First-principles data

Task: estimate the MACE-MPA-0 (machine-learned potential) result for trigonal Hg₃ZnS₃Se [P3m1].
Answer: elastic stiffness coefficient c44 12.46 GPa, Poisson's ratio (Hill) 0.361, longitudinal sound velocity v_l (polycrystalline) 3.152 km/s, transverse sound velocity v_t of the polycrystalline aggregate 1.472 km/s and θ_D^el 166.3 K

Q: What does PET-MAD-S 1.6 (machine-learned potential) give for B5P2As2Sb [R3m]?
A: The elastic stiffness coefficient c44 is 106.9 GPa, the Poisson's ratio (Hill) is 0.163, the hardness (Vickers, empirical estimate) is 18.15 GPa, the longitudinal sound velocity v_l (polycrystalline) is 7.981 km/s, the transverse sound velocity v_t of the polycrystalline aggregate is 5.062 km/s and the θ_D^el is 692.4 K.

Q: What does MACE-MPA-0 (machine-learned potential) give for rhombohedral ZnCd₄S₂Te₃ [R3m]?
A: The elastic stiffness coefficient c44 is 12.31 GPa, the Poisson's ratio (Hill) is 0.339, the longitudinal sound velocity v_l (polycrystalline) is 3.422 km/s, the transverse sound velocity v_t of the polycrystalline aggregate is 1.691 km/s and the θ_D^el is 179.9 K.

Q: What does DFT-PBEsol give for rhombohedral CaCdBr₂ [R3̄m]?
A: The elastic stiffness coefficient c44 is -0.68 GPa.

Task: estimate the PET-OMAD-S (machine-learned potential) result for Sr2AuP [R3m].
Answer: elastic stiffness coefficient c44 19.16 GPa, Poisson's ratio (Hill) 0.305, longitudinal sound velocity v_l (polycrystalline) 3.226 km/s, transverse sound velocity v_t of the polycrystalline aggregate 1.709 km/s and θ_D^el 182.4 K

Task: estimate the DFT-PBEsol result for tetragonal TiHfGe [P4/nmm].
Answer: elastic stiffness coefficient c44 51.45 GPa, direction-averaged Drude plasma frequency 3.733 eV, bare in-plane plasma frequency ω_p,ab 4.197 eV, c-axis Drude plasma frequency 2.564 eV, ρ_0λ averaged over transport directions 14.49 10⁻¹⁶ Ω m² and basal-plane ρλ 11.76 10⁻¹⁶ Ω m²

Task: estimate the PET-OMat-S (machine-learned potential) result for trigonal Sc₂Ir₃Zn [P3̄m1].
Answer: elastic stiffness coefficient c44 44.92 GPa, Poisson's ratio (Hill) 0.351, longitudinal sound velocity v_l (polycrystalline) 4.321 km/s, transverse sound velocity v_t of the polycrystalline aggregate 2.069 km/s and θ_D^el 275.7 K

Task: estimate the PET-MAD-S 1.6 (machine-learned potential) result for tetragonal BaCaAg₂Te₂F₂ [P4mm].
Answer: elastic stiffness coefficient c44 22.68 GPa, Poisson's ratio (Hill) 0.318, longitudinal sound velocity v_l (polycrystalline) 3.569 km/s, transverse sound velocity v_t of the polycrystalline aggregate 1.843 km/s and θ_D^el 215.9 K

Task: estimate the PET-MAD-S 1.6 (machine-learned potential) result for tetragonal ScRu₂P₂ [I4/mmm].
Answer: elastic stiffness coefficient c44 85.17 GPa, Poisson's ratio (Hill) 0.250, longitudinal sound velocity v_l (polycrystalline) 6.479 km/s, transverse sound velocity v_t of the polycrystalline aggregate 3.739 km/s and θ_D^el 505.4 K

Q: What does SevenNet-l3i5 (machine-learned potential) give for rhombohedral CdIrF₆ [R3̄]?
A: The elastic stiffness coefficient c44 is 10.79 GPa, the Poisson's ratio (Hill) is 0.280, the longitudinal sound velocity v_l (polycrystalline) is 2.225 km/s, the transverse sound velocity v_t of the polycrystalline aggregate is 1.230 km/s and the θ_D^el is 161.6 K.

Task: estimate the SevenNet-0 (machine-learned potential) result for Cu2IrZn [P4/mmm].
Answer: elastic stiffness coefficient c44 66.55 GPa, Poisson's ratio (Hill) 0.397, longitudinal sound velocity v_l (polycrystalline) 4.121 km/s, transverse sound velocity v_t of the polycrystalline aggregate 1.706 km/s and θ_D^el 244.3 K

Task: estimate the DFT-PBEsol result for cubic LiZrIrSn [F4̄3m].
Answer: elastic stiffness coefficient c44 105.1 GPa, Poisson's ratio (Hill) 0.280, longitudinal sound velocity v_l (polycrystalline) 4.998 km/s, transverse sound velocity v_t of the polycrystalline aggregate 2.764 km/s and θ_D^el 360.2 K

Q: What does MACE-MPA-0 (machine-learned potential) give for tetragonal InAgCu₂Sn₈ [I4/mmm]?
A: The elastic stiffness coefficient c44 is 1.29 GPa and the Poisson's ratio (Hill) is 0.452.

Q: What does SevenNet-0 (machine-learned potential) give for RbAcS2 [P63/mmc]?
A: The elastic stiffness coefficient c44 is 12.50 GPa, the Poisson's ratio (Hill) is 0.230, the longitudinal sound velocity v_l (polycrystalline) is 3.164 km/s, the transverse sound velocity v_t of the polycrystalline aggregate is 1.873 km/s and the θ_D^el is 190.7 K.

Q: What does MACE-MPA-0 (machine-learned potential) give for tetragonal TiRuRh₂ [P4/mmm]?
A: The elastic stiffness coefficient c44 is 135.1 GPa, the Poisson's ratio (Hill) is 0.298, the longitudinal sound velocity v_l (polycrystalline) is 5.995 km/s, the transverse sound velocity v_t of the polycrystalline aggregate is 3.213 km/s and the θ_D^el is 439.5 K.

Q: What does SevenNet-0 (machine-learned potential) give for tetragonal CaScPt₂Zn [I4̄m2]?
A: The elastic stiffness coefficient c44 is 22.60 GPa and the Poisson's ratio (Hill) is 0.410.